Compound	System	Theory	Remark	Hf-177 isotropic HFCC [MHz]	¹⁷⁷Hf anisotropic hyperfine parameter b (A∥ = a + 2b) [MHz]
m-HfO2	nitrogen–fluorine defect pair (NO–FO), charge +1, spin 1/2, on the O site with 3 Hf at a mean 2.08 Å and the O site with 3 Hf at a mean 2.08 Å, about C1 symmetry, nucleus: Hf with 5 O at 2.06 to 2.19 Å, 1 N at 2.10 Å and 1 F at 2.17 Å, 2.1 Å from the atom with the most spin	PBEsol on HSE06 geometries	this charge is never the stable one; the isotropic part lacks core polarization	-20.4	2.67